Computed values

We ran DD-PBE0 on HSE06 geometries on Ca on Hf's site next to S on O's site in monoclinic HfO2 in P21/c (charge +1, spin 1/2, on the O site with 3 Hf at a mean 2.08 Å, about C1 symmetry) (remark: this charge is never the stable one) and found that its N↑ − N↓ summed over all Ca atoms is 0.02 electrons, its N↑ − N↓ summed over all Hf atoms is 0.01 electrons, its N↑ − N↓ summed over all O atoms is 0.49 electrons and its N↑ − N↓ summed over all S atoms is 0.47 electrons.